Computed values

r²SCAN+rVV10 run on Ba1 K1 O6 Pd1 Ta1 (P63mc), (11-23)-oriented surface (remark: may be polar) finished: surface energy = 1.6 J/m2